LDA run on alpha-quartz GeO2 [P3121], +3% biaxial strain in the (0001) plane, other dimensions held finished: calculated smallest direct gap = 3.120 eV; vs measured: unstrained GeO2 (hexagonal, quartz type, P3121): band gap = 6.6 eV